DFT results

According to DFT-r2SCAN, scandium niobium phosphide (ScNbP) (Pnma, No. 62) has a n(Sc 3d) per atom summed over filled states of 1.9, a Sc 3d-band center vs. EF (occupied states) of -1.79 eV, a n(Nb 4d) per atom summed over filled states of 4.4, a Nb 4d-band center vs. EF (occupied states) of -2.08 eV, a n(P 3p) per atom summed over filled states of 3.8 and a P 3p-band center vs. EF (occupied states) of -4.02 eV.
According to DFT-r2SCAN, erbium silver tungsten oxide (ErAgW₂O₈) (C2/m, No. 12) has a n(O 2p) per atom summed over filled states of 4.8 and a normalized first moment of the occupied O 2p projected density of states about the VBM of -2.97 eV.